| Crystal | System | Method | Remark | Ground-state IAO charge of O [e] |
|---|---|---|---|---|
| HfSiO4 on Si(001) | O atom (bonded to 2 Si at 1.63 to 1.66 Å with an angle of 141°; 5.4 Å into the amorphous HfSiO4 from the interface) in a stack | HSE06 | one small model of the interface | -0.91 |
| a-Al2O3/β-Ga2O3(-201) | O atom (bonded to 1 Al at 1.81 Å and 3 Ga at 2.02 to 2.12 Å; 1.3 Å into the β-Ga2O3 from the interface) in a stack | HSE06 | one small model of the interface; the glass has partly ordered | -0.79 |